r2SCAN ΔSCF on r2SCAN+rVV10 geometries run on AlN(0001), with three F for every four top Al atoms, surface Al atom (bonded to 3 N, and to Cl of the adsorbate; 1.8 Å below the adsorbate-free surface's top heavy atom; one of 2 alike) beside intact adsorbed BCl3, coverage 1.00 per nm² (remark: its lab check passed, but had no case like this; the slab has an unscreened polarization field; a bond of the surface opens) finished: relaxation contribution to the Al 2p3/2 chemical shift with respect to the substrate peak = 0.09 eV